Calculations on a neutral Zr-on-Ta antisite (site 3 of 3) in Zr2Ta5C7 [C2/m] (28-atom cell, from the pure elements) with DFT-PBEsol yield a formation energy of -0.50 eV.
Experimentally, InGaP2 (phase not stated) has a band gap of 1.83 eV (p-type layer in tandem cell). With DFT-PBE, we obtain for the Pb_In defect in CuAu-ordered InGaP2 (1 in 8) a calculated width of the largest electronic gap close to EF of 0.457 eV and a calculated ε(lowest unoccupied) − ε(highest occupied) of 0.000 eV.
Calculations on the Te_P defect in B8 AlP (under -0.5% of biaxial strain in the (0001) plane, 1 in 36) with DFT-PBEsol yield an a of 3.552 Å, a unit cell dimension c of 5.816 Å, a ⟨d⟩ from the doped site to its 6 NNs of 2.720 Å and a ΔV/V (per-atom volumes) of 0.754 %.
With DFT-PBEsol, we obtain for Sn substituting for W in VWN2 [Pmm2] (25% Sn) (remark: doubtful: the average over energy may be far from the value at the Fermi level itself, and can even change the other way) a DOS within ~0.4 eV of EF of 0.401 states/eV per atom.
Calculations on the neutral v_Ge defect (site 1 of 2) in triclinic Si7C5Ge2 [P1] (28-atom cell) with DFT-PBE yield a mean outward NN displacement Δr around the defect of -0.257 Å and a max. displacement of host atoms of 0.366 Å.
With DFT-PBE, we obtain for rhombohedral In4Al3GaO12 (indium aluminum gallium oxide) [R3] a theoretical density of 6.005 g/cm³, an average nearest-neighbor distance of 1.992 Å, an a of 5.265 Å, a unit cell dimension c of 27.71 Å, a mean nearest-neighbour (NN) distance of aluminum for a coordination number of 6 of 1.973 Å and a mean nearest-neighbour (NN) distance of gallium for a coordination number of 6 of 2.053 Å.
Calculations on the (110) face of monoclinic Sc4InN5 (scandium indium nitride) [C2/m] (12.1 Å film) with revPBE (remark: doubtful: it includes the strain energy of another functional's geometry) yield a surface energy of 2.40 J m-2.
Calculations on the (0001) A-type Sc2O3 surface (11.1 Å film) with DFT-PBE yield a surface energy of 0.42 J m-2.
With BLYP+D3(BJ), we obtain for the (0001) ilmenite MgSnO3 surface (14.3 Å film) an ionization potential of 5.77 eV.
With DFT-r2SCAN, we obtain for the neutral v_Sn defect (site 2 of 2) in trigonal Si3GeSn2 [P3m1] (24-atom cell, from the pure elements) a formation energy of 0.09 eV.
With DFT-PBEsol, we obtain for rhombohedral Rb2SBr3I3 [R3m] a formation energy from the elements of -0.89 eV/atom.
Calculations on a neutral O vacancy (4-fold site) in HfZr2SiO8 [I-4] (24-atom cell, from the pure elements) with DFT-PBE yield a formation energy of 5.65 eV.
Calculations on orthorhombic WMoC (tungsten molybdenum carbide) [P2_12_12] with DFT-r2SCAN yield a DOS within ~0.4 eV of EF of 0.498 states/eV per atom.
With MACE-MPA-0+D3(BJ) (machine-learned potential), we obtain for the (100) orthorhombic InAl2SbAs2 surface [Imm2] (6.3 Å film) a surface energy of 0.70 J m-2.
Calculations on the (11-20) surface of AuNiPdSn [P3m1] (6.0 Å film) with WC (remark: doubtful: the cells may differ in a second way, such as a distortion that only some of them made, so their differences needn't come from the stated change) yield an E_vac − EF of 4.65 eV.
Calculations on a sheet of tetragonal FeTe [P4/nmm] (1 layer) with r²SCAN+rVV10 yield a net magnetization of 1.23 μB/atom.